Calculated properties

crystal  space group  system  functional  remark  result
wurtzite AlN  P63mc  Si on Al's site next to a vacancy of N, charge -3, spin 1/2, about Cs symmetry, nucleus: Si with 3 Al at 2.32 to 2.35 Å and 2 N at 2.65 to 2.66 Å, part of the defect and with the most spin  HSE  the isotropic part lacks core polarization  ²⁹Si A-tensor principal component of least magnitude -869 MHz; middle principal silicon-29 HFC value by magnitude -873 MHz; largest-magnitude principal component of A(²⁹Si) -961 MHz
aqueous cleavage of the Si-C bond of Si(OH)F2-CH2SiH3 (a cluster model of SiC or SiCO) by HF with H3O⁺  -  associative alternative to the most favorable pathway found, 1 M etchant as a preformed complex, 3 added explicit waters  PBE0-D3(BJ)/SMD//B3LYP-D4  this method missed its lab check  largest free energy barrier at 25 °C measured from the reactants or any preceding minimum 155.2 kJ mol⁻¹